Formula & Space group & Case & Theory & Calculated smallest direct gap [eV] \\
\hline
Ge1 N4 Si2 & P21/m & - & HSE06 hybrid DFT & 5.403 \\
Ge2 S5 Sc2 & P-3m1 & free-standing 2D crystal, 2 layers & HSE03 & 1.286 \\